Computed values

r2SCAN run on In2O3 in the amorphous phase, O atom (bonded to 4 In; 3.79 Å from the defect) at interstitial H (charge -1; as H on metal; nearest metals In at 2.1 Å, In at 2.2 Å, In at 2.4 Å, In at 2.5 Å and In at 3.2 Å) (remark: such values missed their lab check; a learned potential made the glass; usually not the lowest form at this charge; includes a lasting rearrangement of the glass) finished: quadrupole coupling C_Q of ¹⁷O = -2.57 MHz, field-gradient asymmetry η = 0.88